First-principles data

[HSE06 on r²SCAN geometries] amorphous multicomponent oxide with In, Ga and Zn cations in a mole ratio of 1:2:1, Ga atom (bonded to 5 O; to 4 O without the defect; 1.94 Å from the defect) at an O vacancy (charge +2; the missing O was bonded to 1 In and 2 Ga; nearest metals In at 1.8 Å, Ga at 1.9 Å, Ga at 2.2 Å, Ga at 3.5 Å and Zn at 3.7 Å) (remark: such values missed their lab check; a learned potential made the glass; includes a lasting rearrangement of the glass): ⁷¹Ga C_Q = 20.3 MHz
[r2SCAN] a-InGaZnO4 at a low density of 4.75 g/cm³, Ga atom (bonded to 4 O; 3.81 Å from the defect) at interstitial H (charge -1; as a hydroxyl; nearest metals Ga at 2.3 Å, In at 2.6 Å, Zn at 3.0 Å, Ga at 3.1 Å and In at 3.1 Å) (remark: such values missed their lab check; a learned potential made the glass; metals trap two of the electrons, and in HSE06 such forms are almost never as stable as charge +1): ⁷¹Ga C_Q = 15.1 MHz, asymmetry parameter η of the electric field gradient tensor = 0.46
[r²SCAN with semicore states] amorphous multicomponent oxide with In, Ga and Zn cations in a mole ratio of 2:2:1, Ga atom (bonded to 4 O at 1.82 to 1.97 Å), quenched sample no. 4, free of defects (remark: such values missed their lab check; a learned potential made the glass): ⁷¹Ga C_Q = 33.6 MHz
[LAK on r²SCAN geometries] amorphous multicomponent oxide with In, Ga and Zn cations in a mole ratio of 1:3:2, Ga atom (bonded to 5 O; 2.47 Å from the defect) at an O vacancy holding two H (charge +2; as one H on metal and a hydroxyl; the missing O was bonded to 1 In, 1 Ga and 2 Zn; nearest metals Ga at 1.7 Å, Zn at 2.1 Å, Zn at 2.3 Å, In at 2.8 Å and Ga at 3.5 Å) (remark: such values missed their lab check; a learned potential made the glass): ⁷¹Ga C_Q = -13.9 MHz
[LAK on r²SCAN geometries] a-In-Ga-O (cation ratio In:Ga = 1:1), Ga atom (neighbours O at 1.84, 1.86, 1.87 and 1.89 Å; nearest metal Ga at 3.02 Å; 3.1 Å from the defect) at interstitial H (charge +1; as a hydroxyl; nearest metals In at 2.7 Å, Ga at 2.7 Å, In at 2.7 Å, Ga at 2.8 Å and In at 2.9 Å) (remark: such values missed their lab check; a learned potential made the glass; includes a lasting rearrangement of the glass): ⁷¹Ga C_Q = -13.9 MHz, asymmetry parameter η of the electric field gradient tensor = 0.43
[LAK on r²SCAN geometries] amorphous multicomponent oxide with In, Ga and Zn cations in a mole ratio of 4:2:3, Ga atom (bonded to 5 O at 1.83 to 2.06 Å), quenched sample no. 3, free of defects (remark: such values missed their lab check; a learned potential made the glass): ⁷¹Ga C_Q = -18.6 MHz
[r2SCAN] Ga2O3 in the amorphous state, Ga atom (bonded to 5 O at 1.84 to 2.06 Å), quenched sample no. 1, free of defects (remark: such values missed their lab check; a learned potential made the glass): ⁷¹Ga C_Q = 14.2 MHz, asymmetry parameter η of the electric field gradient tensor = 0.47
[LAK on r²SCAN geometries] amorphous Ga-Zn oxide (Ga:Zn = 5:1), Ga atom (neighbours O at 1.94, 1.94, 1.97 and 2.11 Å; H at 1.55 Å; nearest metal Ga at 2.88 Å; 1.55 Å from the defect) at interstitial H (charge -1; as H on metal; nearest metals Ga at 1.6 Å, Ga at 2.4 Å, Ga at 2.9 Å, Ga at 3.0 Å and Zn at 3.1 Å) (remark: such values missed their lab check; a learned potential made the glass; usually not the lowest form at this charge): ⁷¹Ga C_Q = -35.7 MHz, asymmetry parameter η of the electric field gradient tensor = 0.75
[HSE06 on r²SCAN geometries] amorphous multicomponent oxide with In, Ga and Zn cations in a mole ratio of 2:1:1, Ga atom (bonded to 4 O; 3.40 Å from the defect) at an O vacancy holding one H (charge +1; as H on metal; the missing O was bonded to 2 In and 2 Zn; nearest metals Zn at 1.8 Å, Zn at 2.0 Å, In at 2.3 Å, In at 2.6 Å and Ga at 3.4 Å) (remark: such values missed their lab check; a learned potential made the glass): ⁷¹Ga C_Q = -16.8 MHz
[r2SCAN] amorphous In-Ga-Zn oxide (In:Ga:Zn = 1:1:2), Ga atom (bonded to 4 O at 1.78 to 1.95 Å), defect-free, quenched sample 6 (remark: such values missed their lab check; a learned potential made the glass): ⁷¹Ga C_Q = 24.5 MHz, asymmetry parameter η of the electric field gradient tensor = 0.76
[LAK on r²SCAN geometries] a-In-Ga-O (cation ratio In:Ga = 1:2), Ga atom (bonded to 4 O at 1.81 to 1.86 Å), quenched sample no. 2, free of defects (remark: such values missed their lab check; a learned potential made the glass): ⁷¹Ga C_Q = 11.5 MHz
[LAK on r²SCAN geometries] a-In-Ga-O (cation ratio In:Ga = 1:5), Ga atom (bonded to 5 O; to 4 O without the defect; 2.63 Å from the defect) at interstitial H (charge -1; as a hydroxyl; nearest metals Ga at 2.6 Å, Ga at 2.6 Å, In at 2.8 Å, Ga at 3.1 Å and Ga at 3.1 Å) (remark: such values missed their lab check; a learned potential made the glass; metals trap two of the electrons, and in HSE06 such forms are almost never as stable as charge +1): ⁷¹Ga C_Q = -19.3 MHz
[r2SCAN] amorphous multicomponent oxide with In, Ga and Zn cations in a mole ratio of 2:3:1, Ga atom (bonded to 4 O at 1.84 to 1.88 Å), quenched sample no. 2, free of defects (remark: such values missed their lab check; a learned potential made the glass): ⁷¹Ga C_Q = 13.2 MHz, asymmetry parameter η of the electric field gradient tensor = 0.59
[r2SCAN] amorphous multicomponent oxide with In, Ga and Zn cations in a mole ratio of 3:1:1, Ga atom (bonded to 4 O; to 5 O without the defect; 2.30 Å from the defect) at an O vacancy (charge +2; the missing O was bonded to 1 In and 2 Ga; nearest metals Ga at 2.0 Å, In at 2.1 Å, Ga at 2.3 Å, Zn at 2.7 Å and In at 3.4 Å) (remark: such values missed their lab check; a learned potential made the glass): ⁷¹Ga C_Q = -13.7 MHz, asymmetry parameter η of the electric field gradient tensor = 0.44